DFT results

At the HSE06 level, magnesium indium fluoride (MgInF5) [C2/c] shows a calculated Eg^dir of 6.93 eV.